DFT results

formula & symmetry & case & theory & minimum Ar-Rh distance [Å] & minimum Ar-Si distance [Å] & off-center displacement of Ar from the vacancy at the nearest ideal Si site [Å] \\
\hline
rhodium silicide & Pnma & V_Si–Ar complex, Ar next to 6 Rh and 4 Si & r²SCAN & 2.46 & 2.94 & 0.27 \\